crystal, system, functional, remark, ²⁹Si isotropic hyperfine coupling constant [MHz], anisotropic part b of the silicon-29 hyperfine interaction (where A∥ = a + 2b) [MHz]
Si, "complex formed by substitutional Ag and a H interstitial, charge -1, spin 1/2, about Cs symmetry, nucleus: Si with 3 Si at 2.31 to 2.32 Å and 1 Ag at 2.36 Å, 4.08 Å from the atom with the most spin", r²SCAN on HSE06 geometries, "not fully relaxed; rough, as it's sensitive to the k-mesh; the isotropic part lacks core polarization", 10.9, -0.62